compound	system	functional	remark	change in ionisation energy from the bare film (from the bulk band edge, mean of both faces) [eV]
free-standing (001) slab of tetragonal (P42/nmc) HfO₂ with 6 cation layers	Miller indices referred to a 3.6 × 3.6 × 5.2 Å cell, NH substituted for O, 1 per 25 Å² surface cell on each side	r2SCAN+rVV10	not checked against measurements; the bare film is only metastable; it may have no barrier to the lower form; sensitive to the arrangement of H; only metastable	-1.02
unsupported 8-cation-layer (101) slab cleaved from ferroelectric o-Hf₀.₅Zr₀.₅O₂ (Pca21)	polarized along c, alternating planes of hafnium and zirconium, F⁻ attached to the positive face and fluorine substituted for oxygen on the negative face, 2 of each per 37 Å²	HSE06 on r2SCAN+rVV10 geometries	not checked against measurements; the bare film is only metastable; it may have no barrier to the lower form; only metastable	0.03
a free-standing (111) film of 5 cation layers cut from cubic (fluorite, Fm-3m) CeO2	with 3 × (O replaced by NH) on each face per 51 Å² cell	one-shot HSE06 on r2SCAN+rVV10 orbitals and geometries	not checked against measurements; sensitive to the arrangement of H	-0.87
a free-standing (100) film of 6 cation layers cut from body-centred tetragonal (P42/mnm) AlN	indexed on a 5.3 × 5.3 × 3.1 Å cell, 2×1 cell, with 3 H2O taken up on each face per 33 Å² cell	one-shot HSE06 on r2SCAN+rVV10 orbitals and geometries	not checked against measurements; sensitive to the arrangement of H	-0.74
a free-standing (010) film of 6 cation layers cut from polar orthorhombic (Pca21) ZrO2	polar axis c, with 2 HCl taken up on each face per 27 Å² cell	HSE06 on r2SCAN+rVV10 geometries	not checked against measurements; the bare film is only metastable; sensitive to the arrangement of H	1.12